Simulation summary

When C54 RuAl2 (+0.75% axial strain in the [010] direction) is calculated with PBEsol, the strain energy is 0.689 meV per atom and the axial stress under uniaxial loading (tensile positive) is 2.243 GPa. When Ru (+3% axial strain in the [0001] direction) is calculated with EAM (force field), the strain energy is 14.33 meV per atom and the axial stress under uniaxial loading (tensile positive) is 12.33 GPa. When SrCa5O6 (space group C2/m, no. 12) (-0.5% (001) biaxial strain) is calculated with N12, the strain energy is 0.691 meV per atom and the average in-plane stress (tensile positive) is -1.208 GPa. When NaLiRaSnSe4 (space group I-4, no. 82) (+1.2% axial strain in the [001] direction) is calculated with r2SCAN, the strain energy is 0.385 meV per atom and the axial stress under uniaxial loading (tensile positive) is 0.334 GPa. We ran r²SCAN+rVV10 on Sn2As2Te5 (space group P-3m1, no. 164) (-1% (0001) biaxial strain) and found that its strain energy is 1.563 meV per atom and its average in-plane stress (tensile positive) is -0.853 GPa. We ran PBEsol on Cd2Hg2ZnS5 (space group R3m) (+0.75% biaxial strain in the (0001) plane) and found that its strain energy is 0.816 meV per atom and its average in-plane stress (tensile positive) is 0.731 GPa. We ran PET-OMat-S (machine-learned potential) on Sc2Zr2FeRuCo2 (space group I4mm, no. 107) ((001)-plane biaxial strain: +2.4%, cell clamped out of plane) and found that its strain energy is 18.20 meV per atom and its average in-plane stress (tensile positive) is 7.165 GPa. We ran LDA on HgGaAlS3Se (space group P1) (-2% biaxial strain in the (010) plane) and found that its strain energy is 4.922 meV per atom and its average in-plane stress (tensile positive) is -1.750 GPa. When InGa5As6 (space group P31m, no. 157) (-1.5% axial strain in the [11-20] direction) is calculated with GFN1-xTB (tight binding), the strain energy is 1.340 meV per atom and the axial stress under uniaxial loading (tensile positive) is -1.192 GPa. When MgRh5 (space group P-62m, no. 189) (-1% (0001) biaxial strain) is calculated with MACE-MPA-0 (machine-learned potential), the strain energy is 3.608 meV per atom and the average in-plane stress (tensile positive) is -4.158 GPa. We ran r2SCAN on Cd5SSe3Te (space group R3m, no. 160) (+1.2% axial strain in the [11-20] direction) and found that its strain energy is 0.573 meV per atom and its axial stress under uniaxial loading (tensile positive) is 0.519 GPa. When GeSi3 (space group I-42d) (-1.5% uniaxial strain along [100]) is calculated with r2SCAN, the strain energy is 1.857 meV per atom and the axial stress under uniaxial loading (tensile positive) is -1.892 GPa. We ran SevenNet-l3i5 (machine-learned potential) on In2Al3As3P2 (space group R3m) (+0.5% biaxial strain in the (0001) plane) and found that its strain energy is 0.487 meV per atom and its average in-plane stress (tensile positive) is 0.629 GPa. When CdCN2 (space group R-3m) (-0.8% biaxial strain in the (11-20) plane) is calculated with PBEsol, the strain energy is 1.025 meV per atom and the average in-plane stress (tensile positive) is -1.528 GPa. We ran PET-OMat-S+D3(BJ) (machine-learned potential) on berndtite (SnS2) (space group P-3m1, no. 164) (+0.8% axial strain in the [11-20] direction) and found that its strain energy is 0.526 meV per atom and its axial stress under uniaxial loading (tensile positive) is 0.897 GPa. We ran PET-OMat-S (machine-learned potential) on TaPt8 (space group I4/mmm, no. 139) (+1.6% axial strain in the [100] direction) and found that its strain energy is 2.504 meV per atom and its axial stress under uniaxial loading (tensile positive) is 3.065 GPa.